Simulation summary

Calculations on Ni_5 on clean Ti-terminated TiN(111) (best structure from the search, no reaction with the substrate) with RPBE (remark: the same calculation in r2SCAN+rVV10 missed its lab check; the program warned about an electronic state; the slab's magnetism may be an artefact) yield a per-atom dissociation energy of the supported cluster into isolated adatoms of 0.22 eV and an E_(N−1) + E_1 − E_N (adsorbed clusters and isolated adatom) of 0.42 eV. With PBEsol, we obtain for Co_3 on θ-TaN(0001) terminated by 1 ML NH at the next N sites (best structure from the search, no reaction with the substrate) (remark: the same calculation in r2SCAN+rVV10 missed its lab check; an idealized termination) a per-atom dissociation energy of the supported cluster into isolated adatoms of 0.70 eV, an E_form per atom (vs. bulk metal) of 1.51 eV and a binding energy per atom relative to free atoms (positive = bound) of 4.31 eV. Calculations on Ru_6 cluster supported on a MoS2 monolayer (best structure from the search, no reaction with the substrate) with rev-vdW-DF2 (remark: the same calculation in r2SCAN+rVV10 missed its lab check; its magnetic state differs between methods) yield a per-atom dissociation energy of the supported cluster into isolated adatoms of 1.43 eV, an E_(N−1) + E_1 − E_N (adsorbed clusters and isolated adatom) of 1.88 eV, an E_form per atom (vs. bulk metal) of 2.54 eV, a binding energy per atom relative to free atoms (positive = bound) of 4.62 eV and a dissociation energy into adsorbed 3-atom and 3-atom clusters of 2.35 eV. With PBEsol, we obtain for a cluster of 3 Cu atoms on Si(100)-(2×1) whose dimers each bear one OH group and one H atom, with the OH groups confined to one side of the row (best structure from the search, no reaction with the substrate) (remark: the same calculation in r2SCAN+rVV10 missed its lab check; an atom lies within the surface; includes the cost of raising sunken adatoms to the surface; rests on an intact structure that is metastable against reacting with the surface; the flat form isn't level) a per-atom dissociation energy of the supported cluster into isolated adatoms of 0.22 eV and an E_(N−1) + E_1 − E_N (adsorbed clusters and isolated adatom) of 0.53 eV. Calculations on a 5-atom Ir cluster on α-cristobalite SiO2(101) with 4.9 Cl per nm² (lowest form found, unreacted with the surface) with PBEsol (remark: the same calculation in r2SCAN+rVV10 missed its lab check; may include a change of the surface itself; rests on an intact structure that is metastable against reacting with the surface) yield a per-atom dissociation energy of the supported cluster into isolated adatoms of 2.62 eV, an E_(N−1) + E_1 − E_N (adsorbed clusters and isolated adatom) of 4.43 eV, an E_form per atom (vs. bulk metal) of 3.45 eV and a binding energy per atom relative to free atoms (positive = bound) of 4.92 eV. Calculations on a 5-atom W nanocluster on the clean (10-10) face of wurtzite-type ZnO (best structure from the search, no reaction with the substrate) with r²SCAN+rVV10 (remark: this method missed its lab check; a larger cell may hold a lower, longer shape; rests on an intact structure that is metastable against reacting with the surface) yield a per-atom dissociation energy of the supported cluster into isolated adatoms of 2.69 eV, an E_(N−1) + E_1 − E_N (adsorbed clusters and isolated adatom) of 3.68 eV, an E_form per atom (vs. bulk metal) of 2.93 eV, a binding energy per atom relative to free atoms (positive = bound) of 5.42 eV and a dissociation energy into adsorbed 3-atom and 2-atom clusters of 3.77 eV. Calculations on Sb5 cluster on Ru(0001) (best structure from the search, no reaction with the substrate) with PBEsol (remark: the same calculation in r2SCAN+rVV10 missed its lab check) yield a per-atom dissociation energy of the supported cluster into isolated adatoms of 0.04 eV, a binding energy per atom relative to free atoms (positive = bound) of 4.94 eV and a dissociation energy into adsorbed 3-atom and 2-atom clusters of -0.12 eV. Calculations on the clean TaC(100) surface with an adsorbed Ag_4 cluster (best structure from the search, no reaction with the substrate) with r²SCAN+rVV10 (remark: this method missed its lab check) yield a per-atom dissociation energy of the supported cluster into isolated adatoms of 0.61 eV, an E_(N−1) + E_1 − E_N (adsorbed clusters and isolated adatom) of 1.14 eV, an E_form per atom (vs. bulk metal) of 0.74 eV, a binding energy per atom relative to free atoms (positive = bound) of 2.43 eV and a dissociation energy into adsorbed 2-atom and 2-atom clusters of 1.40 eV. Calculations on a 2-atom Mo cluster on hydroxylated monoclinic HfO2(-111), with 2.3 terminal OH and 2.3 bridging OH per nm² (best structure from the search, no reaction with the substrate) with HSE06+D3(BJ)//r²SCAN+rVV10 (remark: the same calculation in r2SCAN+rVV10 missed its lab check) yield a per-atom dissociation energy of the supported cluster into isolated adatoms of 1.10 eV, an E_(N−1) + E_1 − E_N (adsorbed clusters and isolated adatom) of 2.20 eV and a binding energy per atom relative to free atoms (positive = bound) of 2.48 eV. With r²SCAN+rVV10, we obtain for a 3-atom W cluster on bare NiSi(010), in the setting Pnma, whose b is the shortest axis (lowest-energy structure found, surface reactions included) (remark: this method missed its lab check; may include a change of the surface itself; it reacts with the surface, and a lower structure may well be missing; the thin slab distorts; the surface is metastable, as it has a lower form) a per-atom dissociation energy of the supported cluster into isolated adatoms of 0.56 eV, an E_form per atom (vs. bulk metal) of 0.96 eV and a binding energy per atom relative to free atoms (positive = bound) of 7.39 eV. With PBEsol, we obtain for Pt4 cluster on Ta(110) (best structure from the search, no reaction with the substrate) (remark: the same calculation in r2SCAN+rVV10 missed its lab check) a per-atom dissociation energy of the supported cluster into isolated adatoms of 0.01 eV, an E_(N−1) + E_1 − E_N (adsorbed clusters and isolated adatom) of 0.10 eV, an E_form per atom (vs. bulk metal) of -1.26 eV and a dissociation energy into adsorbed 2-atom and 2-atom clusters of 0.21 eV. With r²SCAN+rVV10, we obtain for Rh6 cluster on W(110) (best structure from the search, no reaction with the substrate) (remark: this method missed its lab check) a per-atom dissociation energy of the supported cluster into isolated adatoms of 0.18 eV, an E_(N−1) + E_1 − E_N (adsorbed clusters and isolated adatom) of 0.18 eV, an E_form per atom (vs. bulk metal) of -0.71 eV, a binding energy per atom relative to free atoms (positive = bound) of 6.50 eV, a dissociation energy into adsorbed 4-atom and 2-atom clusters of 0.41 eV and a dissociation energy into adsorbed 3-atom and 3-atom clusters of 0.47 eV.